Computed values

Within harmonic transition-state theory on rev-vdW-DF2, the elementary step CH<sub>3</sub>CH(CH<sub>3</sub>)OH* → CH<sub>3</sub>C(CH<sub>3</sub>)OH* + H* on CH<sub>2</sub>CHCHCH<sub>2</sub>-covered Ru(0001) with 2.0 preadsorbed CH<sub>2</sub>CHCHCH<sub>2</sub> per nm² (1.02 nm² cell) (remark: this method missed its lab check on clean surfaces' barriers; may be too fast, as any rise to the separated fragments isn't counted) is found to have a log10 of the forward rate constant in s⁻¹ (200 °C) of 3.9, a log10 of the forward rate constant in s⁻¹ (300 °C) of 5.3 and a log10 of the forward rate constant in s⁻¹ (400 °C) of 6.4.
Within harmonic transition-state theory on r²SCAN+rVV10//rev-vdW-DF2, the surface reaction MoF<sub>5</sub>_ads → MoF<sub>4</sub>_ads + F_ads on tetragonal MoSi<sub>2</sub>(110) terminated by both Mo and Si atoms (remark: the same calculation in rev-vdW-DF2 missed its lab check on barriers; it probably has a faster way to split) is found to have a log10 of the forward rate constant in s⁻¹ (200 °C) of 9.3, a log10 of the forward rate constant in s⁻¹ (300 °C) of 10.0, a log10 of the forward rate constant in s⁻¹ (400 °C) of 10.5, a log10 of the backward rate constant in s⁻¹ (300 °C, per site at unit coverages) of 4.0 and a log10 of the reaction probability per collision from the gas (300 °C) of 0.0.
the reaction Al(N(CH3)2)3* → Al(N(CH3)2)2* + N(CH3)2* on Al-terminated θ-CuAl2(001) precovered with 8.2 Cl per nm² (1.83 nm² cell) was studied in harmonic transition-state theory on optB88-vdW//rev-vdW-DF2 (remark: the same calculation in rev-vdW-DF2 missed its lab check on clean surfaces' barriers; the surface itself rearranges; the layer rearranges into a higher form than its reference, and a lower one may exist; getting through the layer probably has a higher barrier; only an estimate, as no saddle converged; may be too fast, as any rise to the separated fragments isn't counted), where its log10 of the forward rate constant in s⁻¹ (200 °C) equals -5.3, its log10 of the forward rate constant in s⁻¹ (300 °C) equals -3.0, its log10 of the forward rate constant in s⁻¹ (400 °C) equals -1.3 and its log10 of the reaction probability per collision from the gas (300 °C, if the layer doesn't block it) equals -11.8.
the decomposition of surface-bound IrF<sub>6</sub> to surface-bound IrF<sub>5</sub> and F on Ir(211) with 5.5 coadsorbed H atoms per nm² (1.09 nm² cell) was studied in harmonic transition-state theory on RPBE//rev-vdW-DF2 (remark: may be too fast, as any rise to the separated fragments isn't counted), where its log10 of the forward rate constant in s⁻¹ (200 °C) equals 8.3, its log10 of the forward rate constant in s⁻¹ (300 °C) equals 9.0, its log10 of the forward rate constant in s⁻¹ (400 °C) equals 9.5 and its log10 of the reaction probability per collision from the gas (300 °C, if the layer doesn't block it) equals -0.3.
the Ru(CO)<sub>4</sub>* → Ru(CO)<sub>3</sub>* + CO* step on Al-terminated RuAl(100) already holding 7.4 CO* per nm² (1.07 nm² cell) was studied in harmonic transition-state theory on r²SCAN+rVV10//rev-vdW-DF2 (remark: the same calculation in rev-vdW-DF2 missed its lab check on clean surfaces' barriers; an adsorbed state may be short-lived; may be too fast, as any rise to the separated fragments isn't counted), where its log10 of the forward rate constant in s⁻¹ (200 °C) equals 12.1, its log10 of the forward rate constant in s⁻¹ (300 °C) equals 12.2 and its log10 of the forward rate constant in s⁻¹ (400 °C) equals 12.3.
Within harmonic transition-state theory on optB88-vdW//rev-vdW-DF2, the reaction between adsorbed Rh(acac)3 and one O adatom that leaves Rh(CH<sub>3</sub>C(O)CHC(CH<sub>2</sub>)O)(acac)2 and OH bound to Rh(100) (acac: acetylacetonate) (remark: the same calculation in rev-vdW-DF2 missed its lab check on barriers) is found to have a log10 of the forward rate constant in s⁻¹ (200 °C, per site at unit coverages) of 3.9, a log10 of the forward rate constant in s⁻¹ (300 °C, per site at unit coverages) of 5.4, a log10 of the forward rate constant in s⁻¹ (400 °C, per site at unit coverages) of 6.4 and a log10 of the backward rate constant in s⁻¹ (300 °C, per site at unit coverages) of -9.7.
the reaction Ti(CH3)2Cp2* → Ti(CH3)2(Cp)* + (Cp)* on Si-terminated C54-TiSi2(111) precovered with 2.8 (Cp) per nm² (1.82 nm² cell) was studied in harmonic transition-state theory on RPBE//rev-vdW-DF2 (remark: may be too fast, as any rise to the separated fragments isn't counted; the reactant is unbound in this method, so this means little), where its log10 of the forward rate constant in s⁻¹ (200 °C) equals -17.0, its log10 of the forward rate constant in s⁻¹ (300 °C) equals -11.9 and its log10 of the forward rate constant in s⁻¹ (400 °C) equals -8.3.
CCHCHCHC(ads) → CHCHCHC(ads) + C(ads) on Pt(111) was studied in harmonic transition-state theory on r²SCAN+rVV10//rev-vdW-DF2 (remark: the same calculation in rev-vdW-DF2 missed its lab check on barriers; the barrier may be too low, as DFT didn't follow the whole path), where its log10 of the forward rate constant in s⁻¹ (200 °C) equals -2.9, its log10 of the forward rate constant in s⁻¹ (300 °C) equals -0.3, its log10 of the forward rate constant in s⁻¹ (400 °C) equals 1.6 and its log10 of the backward rate constant in s⁻¹ (300 °C, per site at unit coverages) equals 3.4.
Within harmonic transition-state theory on optB88-vdW//rev-vdW-DF2, the elementary step MoO<sub>2</sub>Cl<sub>2</sub>* → MoOCl<sub>2</sub>* + O* on C<sub>2</sub>H<sub>5</sub>-covered Mo(110) with 3.6 preadsorbed C<sub>2</sub>H<sub>5</sub> per nm² (1.12 nm² cell) (remark: the same calculation in rev-vdW-DF2 missed its lab check on clean surfaces' barriers; the layer rearranges into a higher form than its reference, and a lower one may exist; it may split as it lands; may be too fast, as any rise to the separated fragments isn't counted) is found to have a log10 of the forward rate constant in s⁻¹ (200 °C) of 11.6, a log10 of the forward rate constant in s⁻¹ (300 °C) of 11.7 and a log10 of the forward rate constant in s⁻¹ (400 °C) of 11.9.
Within harmonic transition-state theory on rev-vdW-DF2, the reaction Al(N(CH3)2)2(Me-amd)* → Al(N(CH3)2)2* + Me-amd* on Al-terminated NiAl(100) (Me-amd: N,N'-dimethylacetamidinate) (remark: this method missed its lab check on barriers; the barrier may be far too high, as the path may not begin at the reactant's lowest pose) is found to have a log10 of the forward rate constant in s⁻¹ (200 °C) of 6.1, a log10 of the forward rate constant in s⁻¹ (300 °C) of 7.4, a log10 of the forward rate constant in s⁻¹ (400 °C) of 8.2, a log10 of the backward rate constant in s⁻¹ (300 °C, per site at unit coverages) of 5.0 and a log10 of the reaction probability per collision from the gas (300 °C) of 0.0.
the reaction Ni(iPr-amd)2* + H* → Ni(iPr-amd)* + HiPr-amd* on Al-terminated Ni2Al3(10-11) (HiPr-amd: N,N'-diisopropylacetamidine, iPr-amd: N,N'-diisopropylacetamidinate) was studied in harmonic transition-state theory on rev-vdW-DF2 (remark: this method missed its lab check on barriers; the barrier may be far too high, as the path may not begin at the reactant's lowest pose), where its log10 of the forward rate constant in s⁻¹ (200 °C, per site at unit coverages) equals -4.6, its log10 of the forward rate constant in s⁻¹ (300 °C, per site at unit coverages) equals -1.4, its log10 of the forward rate constant in s⁻¹ (400 °C, per site at unit coverages) equals 0.8 and its log10 of the backward rate constant in s⁻¹ (300 °C, per site at unit coverages) equals -6.6.
Within harmonic transition-state theory on optB88-vdW//rev-vdW-DF2, the reaction of adsorbed ZrBr4 with adsorbed AlCl2 to adsorbed AlBrCl2 and adsorbed ZrBr3 on Al-terminated D0₂₃-ZrAl3(110) (remark: the same calculation in rev-vdW-DF2 missed its lab check on barriers) is found to have a log10 of the forward rate constant in s⁻¹ (200 °C, per site at unit coverages) of 5.4, a log10 of the forward rate constant in s⁻¹ (300 °C, per site at unit coverages) of 6.6, a log10 of the forward rate constant in s⁻¹ (400 °C, per site at unit coverages) of 7.5 and a log10 of the backward rate constant in s⁻¹ (300 °C, per site at unit coverages) of 9.9.